Computed values

r²SCAN+rVV10 run on Cd1 Rb2 Se4 Th1 (space group #10) finished: effective electron mass in the b direction = 0.33 m_e, effective electron mass at 13° to the [101] direction = 0.47 m_e, effective electron mass at 5° to the [10−1] direction = 0.95 m_e
r2SCAN run on NiCu3Au4 (space group Pmmm) finished: formation energy per atom = -0.01 eV atom⁻¹